Computed values

* hexafluoroacetylacetone (enol) adsorbed on aminated monoclinic HfO2(001), with 3.8 bridging NH2 and 3.8 bridging OH per nm², associative (non-dissociative) adsorption at 0.95 nm⁻²: r²SCAN+rVV10 (remark: the surface is metastable, as it has a lower form; at best metastable, as a reacted form is lower in r2SCAN+rVV10; a bond of the surface opens) minimum O-Hf distance between adsorbate O and surface Hf 2.16 Å, minimum C-N distance between adsorbate C and surface N 1.50 Å, maximum change in C–O bond length upon adsorption 0.150 Å, maximum change in C–C bond length upon adsorption 0.079 Å, maximum change in C–F bond length upon adsorption 0.032 Å